Simulation summary

NH-decorated S vacancy near the interface of amorphous HfO2 on a WS2 monolayer, distance to interface 1 = 1.5 Å, in 1L-WS2
functional: HSE06+D3(BJ)
remark: one site in one model; one charge is only metastable; the passivant doesn't stay bonded at the defect; includes a wider rearrangement of the stack; this method missed its lab check
Fermi level at the +2/+1 charge-state crossover, relative to the monolayer WS2 VBM: -0.26 eV